| compound | symmetry | system | method | remark | result |
|---|---|---|---|---|---|
| germanium | - | H interstitial, at the measured lattice, charge 0, spin 1/2, about D3d symmetry, nucleus: Ge with 1 H at 1.68 Å and 3 Ge at 2.41 to 2.42 Å, with the most spin, mean of 2 alike | HSE06 | this charge is never the stable one; probably depends on the cell's size | N↑ − N↓ in the atom's Voronoi cell 0.159 electrons; net s-electron spin within the atom's projector augmented-wave sphere 0.020 electrons; atomic p spin population ρp (PAW sphere) 0.102 electrons; d-orbital spin population in the atom's PAW sphere -0.001 electrons |
| Ir(acac)(CO)2(ads) → Ir(CO)2(ads) + acac(ads) on Ir(111) at a precoverage of 15.5 Zn nm⁻² | - | 1.61 nm² cell, acac: acetylacetonate | rev-vdW-DF2 | this method missed its lab check on clean surfaces' barriers; DFT didn't follow the whole path; it binds differently on the clean surface | difference in gas-referenced transition-state energy between the covered and clean surfaces (covered − clean) 1.70 eV |
| intermetallic Mo3Al | Pm-3n, cubic | free-standing [110] nanowire (d = 0.44 nm), 7 atoms per unit cell, composition Al2Mo5 | PBEsol on rescaled r²SCAN geometries | this method missed its lab check on elements' work functions | work function 3.88 eV |
| amorphous 10:1:1 indium-gallium-zinc oxide | - | O atom (bonded to 4 In; to 3 In and 1 Ga without the defect; 3.39 Å from the defect) at an O vacancy with one H 2.5 Å away (charge -1; as H on metal; the missing O was bonded to 3 In and 1 Ga; the metals nearest to the vacant site are Ga at 1.6 Å, In at 2.1 Å, In at 2.2 Å, In at 2.4 Å and In at 3.6 Å) | HSE06 on r²SCAN geometries | such values missed their lab check; a learned potential made the glass; the structure isn't a minimum in HSE06; metals trap two of the electrons, and in HSE06 such forms are almost never as stable as charge +1 | ¹⁷O quadrupole coupling constant (C_Q) -2.07 MHz |
| amorphous In-Zn oxide (In:Zn = 5:1) | - | O atom (bonded to 3 In at 2.05 to 2.06 Å), defect-free, quenched sample 5 | r²SCAN with semicore states | such values missed their lab check; a learned potential made the glass | ¹⁷O quadrupole coupling constant (C_Q) 5.28 MHz |
| hafnium disulphide | P-3m1, trigonal | 1T phase, [0001] uniaxial tensile loading, remaining stresses relaxed to zero | optB88-vdW | the same calculation in r2SCAN+rVV10 missed its lab check | ideal tensile strength (first maximum of the true stress) 1.66 GPa |
| amorphous 2:3:1 indium-gallium-zinc oxide | - | O atom (neighbours Zn at 1.91 Å (which has 4 O), In at 2.09 Å (5 O), In at 2.11 Å (5 O); 2.46 Å from the defect) at an O vacancy (charge 0; the missing O was bonded to 2 In and 1 Ga; nearest metals Ga at 1.5 Å, In at 1.7 Å, In at 2.5 Å, Ga at 2.8 Å and Zn at 3.1 Å), spectrum broadened by 1 eV, photon energies calibrated using the experimental ZnO peak | LAK with a full core hole on r²SCAN geometries | such values missed their lab check; a learned potential made the glass | O K-edge XAS peak position (5th of 5 peaks) 547.1 eV |
| ordinary As-As bond with an additional nitrogen atom close to the interface between an Al2O3 overlayer and As-terminated In0.5Ga0.5As(001) | - | depth 1.2 Å in the In0.5Ga0.5As, upper As-terminated (001) face against Al2O3, interface 1 | HISS | one site in one model; includes a wider rearrangement of the stack; not checked against measurements | binding energy with respect to atomic N (positive = exothermic binding), q = +1 → +1 3.52 eV; binding energy with respect to atomic N (positive = exothermic binding), q = 0 → 0 3.37 eV; binding energy relative to an isolated N atom (positive if bound) with the Fermi level at the valence band maximum of In0.5Ga0.5As 3.52 eV; binding energy relative to an isolated N atom with the Fermi level at midgap of In0.5Ga0.5As (positive = bound) 3.37 eV |
| HfO2 (polar orthorhombic Pca2₁) doped with Y on 12.5% of the cation sublattice and charge-balanced by vacancies on 3.12% of O sites | - | (001) thin film under +2% biaxial strain, one quasirandom Hf28Y4O62 supercell | r²SCAN+rVV10 | - | mean Y charge state from Bader partitioning, positive for electron loss 2.25 e; mean Hf charge state from Bader partitioning, positive for electron loss 2.72 e; mean O charge state from Bader partitioning, positive for electron loss -1.38 e |
| zinc-blende GaAs | F-43m | B on Ga's site next to a vacancy of As, charge +3, C3v symmetry, local vibrational mode: the 2nd highest of 2 | r2SCAN | - | kinetic energy distribution (KED) fraction for the B atom in the defect 0.92; angular deviation from ⟨111⟩ of the motion of the boron atom in the defect 0 deg |
| GaN (P63mc) with Y on 2.78% of the Ga sites (1.2×10²¹ cm⁻³) | - | periodic array of neutral dopants, at the undoped r2SCAN lattice, no spin-orbit coupling | HSE06 on r²SCAN geometries | not checked against measurements | number of delocalized host-band carriers per dopant atom 0.00; theoretical intrinsic band gap of the host material 3.199 eV; energy separation of filled and empty bands in the doped crystal at the calculated k-points 3.284 eV |
| the gas-phase ligand exchange TaF5 + SiCl(CH3)3 → TaClF4 + SiF(CH3)3 | - | - | PBE0-D3(BJ)//ωB97X-D3(BJ) | not checked against measurements | activation enthalpy at 298 K relative to the separated reactants on the singlet surface 33.1 kJ mol⁻¹ |